TaVN₂ [P-6, hexagonal]
functional: DFT (PBE)
remark: doubtful
density of states within about 0.4 eV of the Fermi level: 0.248 states/eV per atom

Ta₃Mo₂VC₆ [Pm, monoclinic], (100) plane strained biaxially by -4.5%
functional: DFT (r2SCAN)
density of states within about 0.4 eV of the Fermi level: 0.413 states/eV per atom

As₂AlB₃N₆ [P3m1, trigonal], P = 2 GPa
functional: DFT (PBE)
density of states within about 0.4 eV of the Fermi level: 0.175 states/eV per atom

V₂RhCoGe₂ [Pmn2₁, orthorhombic]
functional: DFT (PBEsol)
density of states within about 0.4 eV of the Fermi level: 0.936 states/eV per atom